Simulation summary

[r²SCAN+rVV10 on r²SCAN geometries] an extra Ru atom in amorphous WO3, charge +3, mean over cells (remark: not checked against measurements; a learned potential made the glass; a lower path may be missing; the glass settles at the lowest site, which raises the barrier): barrier to diffuse 10 Å from its lowest-energy site = 2.75 eV
[r²SCAN] an extra Al atom in amorphous La2Hf2O7, charge +1, mean over cells (remark: not checked against measurements; a learned potential made the glass; charge or spin leaves the guest in some cells; a lower path may be missing): barrier to diffuse 10 Å from its lowest-energy site = 2.54 eV
[DD-PBE0 on r²SCAN geometries] excess Ni atom dissolved in methylated organosilicate (SiCOH), one –CH3 per Si, charge state q = +1, arithmetic mean over cells (remark: not checked against measurements; the glass is a bond-switching model): barrier to diffuse 10 Å from its lowest-energy site = 1.08 eV
[DD-PBE0 on r²SCAN geometries] Ca atom inserted into amorphous TiO2, charge state q = +2, arithmetic mean over cells (remark: not checked against measurements; a learned potential made the glass; a lower path may be missing): barrier to diffuse 10 Å from its lowest-energy site = 2.86 eV
[r²SCAN+rVV10 on r²SCAN geometries] In atom inserted into amorphous Zn2SiO4, charge state q = +3, arithmetic mean over cells (remark: not checked against measurements; a learned potential made the glass; a lower path may be missing): barrier to diffuse 10 Å from its lowest-energy site = 3.07 eV
[r²SCAN+rVV10 on r²SCAN geometries] Sn atom inserted into amorphous HfO2, charge state q = +2, arithmetic mean over cells (remark: not checked against measurements; a learned potential made the glass; a lower path may be missing; the glass settles at the lowest site, which raises the barrier): barrier to diffuse 10 Å from its lowest-energy site = 4.14 eV
[DD-PBE0 on r²SCAN geometries] Na atom inserted into amorphous Sc2O3, charge state q = +1, arithmetic mean over cells (remark: not checked against measurements; a learned potential made the glass; a lower path may be missing): barrier to diffuse 10 Å from its lowest-energy site = 1.98 eV
[HSE06 on r²SCAN geometries] Y atom inserted into amorphous Si2N2O, charge state q = +1, arithmetic mean over cells (remark: not checked against measurements; a learned potential made the glass; the guest binds to a flaw of the glass in some cells; a lower path may be missing; the glass settles at the lowest site, which raises the barrier): barrier to diffuse 10 Å from its lowest-energy site = 4.83 eV
[HSE06 on r²SCAN geometries] Al atom inserted into amorphous HfAl2O5, charge state q = +3, arithmetic mean over cells (remark: not checked against measurements; a learned potential made the glass; a saddle is unconfirmed; may be too low, as a lower state was found; a lower path may be missing; the glass settles at the lowest site, which raises the barrier): barrier to diffuse 10 Å from its lowest-energy site = 3.77 eV
[r²SCAN+rVV10 on r²SCAN geometries] one Ba interstitial in porous carbon-doped oxide (SiCOH) with a methyl-to-Si ratio of 2/3, charge state q = +2, arithmetic mean over cells (remark: not checked against measurements; the glass is a bond-switching model): barrier to diffuse 10 Å from its lowest-energy site = 1.53 eV
[PBEsol on r²SCAN geometries] extra Co atom in OSG (SiCOH) in which one quarter of the bridges are CH2, charge state q = 0, arithmetic mean over cells (remark: not checked against measurements; the glass is a bond-switching model; an electronic state is unsure): barrier to diffuse 10 Å from its lowest-energy site = 1.59 eV
[HSE06 on r²SCAN geometries] Mg atom inserted into amorphous WO3, charge state q = +2, arithmetic mean over cells (remark: not checked against measurements; a learned potential made the glass; a saddle is unconfirmed): barrier to diffuse 10 Å from its lowest-energy site = 2.00 eV